With r2SCAN+rVV10, we obtain for dimethylaluminium chloride on Si(111) terminated by one Cl per top-layer Si atom (undissociated, 0.87 molecules/nm²) a shortest nonbonded distance from adsorbate Al to surface Cl of 3.46 Å.